Calculated properties

compound, symmetry, theory, volume [Å³ per atom]
monoclinic Sn2Cd2PSb3, #5, DFT-HSE06, 32